Simulation summary

Calculations on Ti4NiBi2 (space group I4/mcm) with r²SCAN yield a bulk modulus of 89 GPa.